DFT results

bare wurtzite ZnO(10-10), reaction ZrCl4 → ZrCl3* + Cl* (dissociative adsorption), slab area 1.34 nm² per cell by HSE06-D3(BJ)//r²SCAN+rVV10 → calculated initial band gap E_g of the thin slab with its surface states 2.51 eV, vacuum-referenced highest occupied level of the unreacted slab -6.72 eV, E_LUMO − E_vac of the slab before reaction -4.21 eV, calculated thin-slab band gap with surface states for the activated complex 2.56 eV, calculated E_gap (thin slab, incl. surface states, products adsorbed) 2.55 eV
zinc-blende SiC, point defect Pt_{Si}, 3C polytype, charge 0, spin 1, about Cs symmetry, nucleus: C with 3 Si at 1.85 to 1.89 Å and 1 Pt at 2.04 Å, 2.04 Å from the atom with the most spin by DFT-HSE06 (remark: the ground state is unsure) → ¹³C isotropic hyperfine parameter a_iso 7.69 MHz, b(¹³C) (where A∥ = a + 2b) 6.85 MHz, N↑ − N↓ in the atom's Voronoi cell 0.179 electrons, s contribution to the site's PAW-sphere spin magnetisation 0.005 electrons, integrated p spin density inside the atomic PAW sphere 0.085 electrons
subsurface interstitial F under the N-terminated ε-TaN(10-11) surface, the most weakly bound atom of an adsorbed layer of 9.5 F atoms/nm² (8 per cell), with the others left on the surface, most stable site up to 2.15 Å deep by rev-vdW-DF2 (remark: metastable, as a structure with another adatom moved lies lower) → largest atomic displacement in the host lattice caused by all the cell's fluorine atoms together 0.33 Å, host-lattice strain energy per cell due to all F atoms 2.38 eV
one HF molecule on pristine freestanding 1L InSe by transition-state theory on r²SCAN+rVV10 (remark: not checked against measurements; bonds of the sheet break open; the molecule splits and forms again on the way; rough, by a factor of ten or more; no tunnelling) → log10(k/s⁻¹) for crossing the permeation barrier, per pore, from the gas at 1 bar and 25 °C -18.2, per-pore permeation prefactor as log₁₀(A/s⁻¹), from the free gas at 25 °C and 1 bar 6.0, log10(k/s⁻¹) for crossing the permeation barrier, per pore, from the gas at 1 bar and 400 °C -5.3, per-pore permeation prefactor as log₁₀(A/s⁻¹), from the free gas at 400 °C and 1 bar 5.4
β-Ga2O3 in C2/m, As on Ga's site, on the Ga site with 6 O neighbours at a mean 2.00 Å, net spin 1 μB at charge +1 and 0 μB at charge 0, in a metastable form at charge +1 by HISS (remark: one charge is never the lowest (negative U); such barriers missed their lab check, and real ones can be far lower) → ΔE_b for electron capture, q = +1 (classical, from potential energy curves along the configuration coordinate) 0.11 eV, Marcus barrier for electron capture in charge state +1 0.09 eV
dissociative electron ionisation of an isolated Fe(C6H6)(C4H6) molecule into Fe(C4H6)⁺, neutral C6H6 and 2 outgoing electrons, ligand: butadiene by B2GP-PLYP-D3(BJ)//ωB97X-D3(BJ) (remark: not checked against measurements; the double hybrid and the other functionals disagree; spin-contaminated) → thermodynamic threshold energy at 0 K 9.78 eV
aqueous conversion of [Bi(H2PO4)2(H2O)4]⁺ (distorted pentagonal pyramidal, singlet, ligand bound by 2 phosphoryl O, protonated at phosphoryl O ×4) to [Bi(H2PO4)2(H2O)3]⁺ (square pyramidal, singlet, ligand bound by 2 phosphoryl O, protonated at phosphoryl O ×4), balanced by liquid water; ligand, in any protonation state: phosphate by ωB97M-V/SMD//B3LYP-D4 with no outer waters (remark: not checked against measurements) → standard Gibbs free energy change at 25 °C 7.8 kJ mol⁻¹
Al2O3 on In3GaZn2O8 (both amorphous), O atom (bonded to 1 H at 0.99 Å, 1 Al at 1.75 Å and 1 In at 2.17 Å; bonded to the added H; 0.7 Å into the amorphous In3GaZn2O8 from the interface) at an O vacancy with added H (charge +3; 1.2 Å into the amorphous In3GaZn2O8 from the interface) in a stack by HSE06 ΔSCF (remark: atoms' shifts narrowly missed their lab check; one small model of the interface; includes a wider rearrangement of the stack; atoms move off their sites; the passivant doesn't stay bonded at the defect) → O 1s core-level shift relative to the same atom in the defect-free structure 2.73 eV